bare TiN(100) surface, ordered monolayer of the amine C10H6F17N (R-NH2 → RNH2*, R = 1H,1H,2H,2H-perfluorodecyl)
functional: BEEF-vdW on rev-vdW-DF2 geometries
remark: this kind of calculation missed its lab check
SAM packing density with the lowest energy per adsorbate (2.8 vs 3.2 vs 3.74): 3.20 molecules/nm²